We ran r2SCAN's bands fitted to HSE06's (without spin-orbit coupling) on trigonal LiRhSSe (#156) (temperature: 300, bands: hse06, carriers: holes, doping: 19) and found that its input band gap at the HSE06 level is 1.68 eV.